DFT results

compound; space group; case; functional; volume [Å³/atom]
ordered Ga₀.₈Al₀.₂P₀.₄As₀.₆; R3m, No. 160; -1.5% biaxial strain in the (0001) plane; GGA-PBEsol; 21
ordered CdS₀.₂₅Se₀.₅Te₀.₂₅; R3m, No. 160; +1% biaxial strain in the (10-10) plane; GGA-PBEsol; 29